{"formula": "BiSbTe3", "case": "2D form", "xc": "HSE06@PBE", "CBM depth below vacuum [eV]": 4.07}
{"formula": "Ga2TeSe", "case": "2D form, biaxial in-plane strain ε = +2%", "xc": "GGA-PBEsol", "remark": "doubtful", "CBM depth below vacuum [eV]": 4.45}
{"formula": "copper iodide", "case": "2D form", "xc": "GGA-PBEsol", "CBM depth below vacuum [eV]": 2.75}
{"formula": "GeAsSe", "case": "2D form", "xc": "r²SCAN+rVV10", "CBM depth below vacuum [eV]": 3.72}
{"formula": "Ga4Te2SeS", "case": "2D form", "xc": "GGA-PBEsol", "remark": "doubtful", "CBM depth below vacuum [eV]": 3.92}
{"formula": "SnHgSeTe", "case": "2D form, biaxial in-plane strain ε = +0.75%", "xc": "DFT-LDA", "remark": "doubtful", "CBM depth below vacuum [eV]": 4.57}
{"formula": "MgSnS2", "case": "sheet, +4% uniaxial strain along a shortest lattice vector", "xc": "GGA-PBE", "remark": "doubtful", "CBM depth below vacuum [eV]": 4.72}
{"formula": "Pt3TeS2Se3", "case": "2D form", "xc": "PBE0@PBE", "CBM depth below vacuum [eV]": 3.88}
{"formula": "In4TeSeS2", "case": "2D form", "xc": "DFT-LDA", "remark": "doubtful", "CBM depth below vacuum [eV]": 4.36}
{"formula": "Mo2SSe3", "case": "2D form, uniaxial strain of +4% parallel to the shortest primitive vector", "xc": "GGA-PBE", "remark": "doubtful", "CBM depth below vacuum [eV]": 4.04}
{"formula": "Mo2Se2STe", "case": "sheet", "xc": "PW91", "remark": "doubtful", "CBM depth below vacuum [eV]": 3.53}
{"formula": "SrSnF2I2", "case": "2D form", "xc": "r2SCAN meta-GGA", "remark": "doubtful", "CBM depth below vacuum [eV]": 3.89}
{"formula": "Zr3SSe5", "case": "2D form, using the Pt3SSe5 cell parameters", "xc": "RPBE", "CBM depth below vacuum [eV]": 5.06}
{"formula": "germanium selenide", "case": "2D form", "xc": "PW91", "CBM depth below vacuum [eV]": 3.46}
{"formula": "SnBiSbS4", "case": "2D form", "xc": "GGA-PBEsol", "remark": "doubtful", "CBM depth below vacuum [eV]": 5.14}
{"formula": "WMoSe4", "case": "2D form, ε_yy = +2.25%, other strain components zero, y in-plane and ⊥ shortest lattice vector", "xc": "HSEsol", "CBM depth below vacuum [eV]": 3.89}
{"formula": "Sc2Se2Te", "case": "2D form, biaxial in-plane strain ε = +1.2%", "xc": "GGA-PBEsol", "CBM depth below vacuum [eV]": 4.66}
{"formula": "WMoS4", "case": "2D form, ε_yy = +2%, other strain components zero, y in-plane and ⊥ shortest lattice vector", "xc": "GGA-PBE", "CBM depth below vacuum [eV]": 4.34}
{"formula": "InGaSe2", "case": "sheet", "xc": "DFT-LDA", "remark": "doubtful", "CBM depth below vacuum [eV]": 4.59}
{"formula": "ZrSSe", "case": "2D form, using the SnSSe cell parameters", "xc": "PBEsol+SOC", "CBM depth below vacuum [eV]": 5.31}
{"formula": "WSeTe", "case": "sheet", "xc": "HSE06 hybrid DFT", "remark": "doubtful", "CBM depth below vacuum [eV]": 3.69}
{"formula": "lead(II) oxide", "case": "2D form", "xc": "PBE0", "CBM depth below vacuum [eV]": 1.39}
{"formula": "ZrSnS4", "case": "2D form", "xc": "GGA-PBE", "CBM depth below vacuum [eV]": 6.29}
{"formula": "MoSSe", "case": "2D form, uniaxially strained in-plane by +0.75%, normal to a shortest lattice vector", "xc": "r²SCAN+rVV10", "remark": "doubtful", "CBM depth below vacuum [eV]": 4.45}
{"formula": "Ba3SnO4", "case": "sheet", "xc": "HSE06@PBE", "remark": "doubtful", "CBM depth below vacuum [eV]": 2.98}
{"formula": "VSeTe", "case": "2D form", "xc": "GGA-PBEsol", "CBM depth below vacuum [eV]": 5.17}
{"formula": "WSSe", "case": "2D form", "xc": "HSE06 hybrid DFT", "remark": "doubtful", "CBM depth below vacuum [eV]": 3.80}
{"formula": "CdNiCl4", "case": "2D form", "xc": "GGA-PBE", "CBM depth below vacuum [eV]": 5.38}
{"formula": "W2MoS4Se2", "case": "sheet", "xc": "HSE06@PBE", "remark": "doubtful", "CBM depth below vacuum [eV]": 3.63}
{"formula": "GeSb2S4", "case": "sheet, +1% biaxial strain in its plane", "xc": "SCAN", "remark": "doubtful", "CBM depth below vacuum [eV]": 6.16}
{"formula": "HgZnBr4", "case": "2D form", "xc": "DFT-LDA", "CBM depth below vacuum [eV]": 4.78}
{"formula": "germanium phosphide", "case": "2D form", "xc": "DFT-LDA", "CBM depth below vacuum [eV]": 4.28}